Calculated properties

Compound, Symmetry, System, Method, Result
Rh4NiPt5, P3m1, -, DFT (r2SCAN), calculated density 16.48 g/cm^3; ⟨d_NN⟩ 2.675 Å; a 2.746 Å; length of lattice vector c 22.30 Å; average distance from the Pt site to its 12 nearest neighbors 2.769 Å
triclinic C14H10N4Se4, "P-1, no. 2", P = 1 GPa, rVV10, calculated density 2.600 g/cm^3; ⟨d_NN⟩ 1.230 Å; mean distance between the Se site and its first-shell neighbors 1.894 Å